Compound; System; Theory; Remark; Result
clean Si(100)-p(2×2) with buckled dimers; W atom (bonded to 6 C) of intact adsorbed W(CO)6, adsorbed at an areal density of 0.85/nm²; PBEsol ΔSCF on r2SCAN+rVV10 geometries; "its lab check passed, but had no case like this; its calibration, in a metal, may not carry over; at best metastable, as a reacted form is lower; less sure for a transition metal in a compound"; W 4f7/2 core-electron binding energy (CEBE) from the adsorbate-free substrate's vacuum level on a scale anchored to one measured line 36.61 eV
wurtzite AlN:Ge with 12.5% cation-site substitution and 4.17% of cation sites vacant for charge compensation; unstressed single-domain crystal, disorder represented by a single Al₄₀Ge₆N₄₈ quasirandom cell; GGA-PBEsol; not checked against measurements; "second-order elastic constant C11 345 GPa; second-order elastic constant C12 122 GPa; second-order elastic constant C13 96 GPa; second-order elastic constant C33 325 GPa; second-order elastic constant C44 101 GPa"
HfF4(100) with one added HfF4 unit; reaction HfCl3* + F* → HfFCl3(g) at the added Hf atom (originally bonded to 6 F), 1.52 nm² cell; ωB97M-V//r2SCAN+rVV10; not checked against measurements; desorption energy (E_des) of the etch product 1.93 eV
gas-phase ion-pair formation e⁻ + SiH(OEt)3 → Si(OEt)3⁺ + H⁻ + e⁻; -; ωB97M-V//ωB97X-D3(BJ); not checked against measurements; 0 K thermochemical limit for the reaction 9.10 eV
Cu₂O(100) with 5.6 bridging OH/nm² (model of native copper oxide); reaction Mo(C6H6)2 → Mo(C6H6)* + C6H6, in-plane cell area 1.43 nm², pressure of the gas 10 Pa; transition-state theory on optB88-vdW//r2SCAN+rVV10; "r2SCAN+rVV10 missed its lab check on sticking probabilities; a higher saddle may lie on the way; a lower path may exist; an unconfirmed saddle; its electronic state is in doubt; with estimated vibrations"; "Arrhenius activation energy at 250 °C, relative to the adsorbed state 1.54 eV; log10 of the first-order rate constant for reaction of the adsorbed species, in s⁻¹, at 250 °C -1.2"
amorphous oxide with a metal composition of In:Ga:Zn = 2:2:1; "O atom (bonded to 1 In and 2 Ga; 2.71 Å from the defect) at interstitial H (charge -1; as H on metal; nearest metals Zn at 1.8 Å, In at 1.8 Å, Ga at 2.5 Å, Ga at 3.1 Å and In at 3.2 Å)"; r²SCAN; "not checked against measurements; a learned potential made the glass; usually not the lowest form at this charge; without the cell's charged background, about 0.2 eV higher per unit of positive charge; with the core hole its sign may differ"; "O 1s BE shift (initial state only) vs. mean O BE of the defect-free film -0.07 eV; initial-state oxygen 1s core-electron binding energy minus that of the same atom without the defect -0.05 eV"
isolated neutral Cd–Re atom pair; lowest-energy electronic solution found, classical scattering integral over the repulsive part of the pair potential, Cd impact on Re at rest, energy as E_lab; scalar-relativistic r2SCAN; not checked against measurements; "elastic stopping cross section at 160 eV 408 eV Å²; elastic stopping cross section at 481 eV 787 eV Å²; elastic stopping cross section at 1604 eV 1530 eV Å²; elastic stopping cross section at 4811 eV 2610 eV Å²"
gas-phase dissociative ionization e⁻ + ScCl3(NHMe2) → ScCl3 + HNMe2⁺ + 2 e⁻; -; r2SCAN-D4//ωB97X-D3(BJ); not checked against measurements; 0 K thermochemical limit for the reaction 9.72 eV
pristine W(110) against a methylated amorphous SiO₂ model of SiOCH bearing 2.8 Si-CH₃ and 1.4 OH groups per nm²; "initial uptake of pentakis(dimethylamido)tantalum after the inhibitor acetic acid (100 Pa; a full layer wherever it stays), precursor supplied at 10 Pa"; transition-state theory on rev-vdW-DF2//r2SCAN+rVV10 (no better than guessing on published processes); "this method missed its lab check on sticking probabilities; first steps on ideal surfaces, not a film's selectivity; one patch of a glass that a learned potential made; the slab may have a lower form; this approach missed its lab check on selectivity; uptake on W(110) is rough"; "log10 of the uptake rate ratio of W(110) to SiOCH at 150 °C -84.8; log10 of the uptake rate ratio of W(110) to SiOCH at 250 °C -69.4; log10 of the uptake rate ratio of W(110) to SiOCH at 350 °C -59.0"
wurtzite AlN with 16.7% Gd on the cation sublattice; (0001) film, biaxial strain ε = +2%, one quasi-random cation arrangement in an Al₄₀Gd₈N₄₈ cell; DFT-LDA; the same calculation in r2SCAN+rVV10 missed its lab check; kt^2 14.6 %
GeO2 on Ge(001) (model 2); "O atom (bonded to 2 Ge at 1.73 Å with an angle of 154°; 4.9 Å into the amorphous GeO2 from the interface) in a stack"; HSE; one small model of the interface; ground-state IAO charge of O -0.85 e
the gas-phase dissociative electron attachment e⁻ + AsFCl2 → AsFCl + Cl⁻; -; PBE0-D3(BJ)//ωB97X-D3(BJ); not checked against measurements; 0 K thermochemical limit for the reaction -0.21 eV